Task: estimate the HSE06+D3 result for CdI2-type HfS2.
Answer: volume 21.3 Å³ per atom